r²SCAN run on B2KNbO6 (space group Pmn2_1) finished: E_f = -2.69 eV atom⁻¹